crystal & space group & case & functional & remark & result \\
\hline
beta-KSiH3 & Pnma & Ga incorporated on the Si sublattice, 1 of 8 replaced & PET-OMat-S (machine-learned potential) & - & substitution energy 0.60 eV \\
rhombohedral CaIr2RhAl4 & R-3m & - & DFT-LDA & - & density of states within about 0.2 eV of the Fermi level 0.244 states/eV per atom \\
monoclinic Mg3ZnLa4Sn4 & C2/m & - & PET-OMat-S (machine-learned potential) & - & bulk modulus 50 GPa \\
monoclinic Bi2Se3O10 & C2/c & As incorporated on the Se sublattice (3-fold site), 1 of 6 replaced & DD-RSH-CAM & doubtful & calculated widest gap near the Fermi level 3.640 eV \\